ScNi5Zn7 in Imm2, #44
functional: DFT (r2SCAN)
mean Bader charge (Sc): 1.62 e
mean Bader charge (Ni): -0.40 e
mean Bader charge (Zn): 0.06 e

Ce2NCl3 in Ibam, #72
functional: r2SCAN+U
mean Bader charge (Ce): 1.99 e
mean Bader charge (N): -1.64 e
mean Bader charge (Cl): -0.78 e

Y2Mn3Ge4 in Cmce, #64
functional: DFT (r2SCAN)
mean Bader charge (Y): 1.64 e
mean Bader charge (Mn): 0.44 e
mean Bader charge (Ge): -1.15 e

Y3Co2Ge7 in Cmmm, #65
functional: DFT (r2SCAN)
mean Bader charge (Y): 1.66 e
mean Bader charge (Co): -0.54 e
mean Bader charge (Ge): -0.56 e